DFT results

Task: estimate the PW91 result for the (11-20) face of CSi3 [P3m1] (3.4 Å thick layer).
Answer: electron affinity (EA) 4.5 eV

Task: estimate the DFT (LDA) result for a neutral interstitial H atom in ordered Hf0.75Zr0.25O2 [I-42m] (pure-element reservoirs, 24-atom supercell) (remark: doubtful: it includes the strain energy of another functional's geometry).
Answer: formation enthalpy 2.2 eV